Computed values

the reaction Ta(CH3)2(NH2)Cl2* → Ta(CH3)2Cl2* + NH2* on N-terminated ε-TaN(10-11)
functional: rev-vdW-DF2
Ta-N distance in the transition state (breaking bond): 3.59 Å
magnitude of the transition state's imaginary frequency (rigid slab): 107 cm-1
net Bader charge on the adsorbate in the transition state: -0.71 e
zero-point correction to the forward barrier: -0.04 eV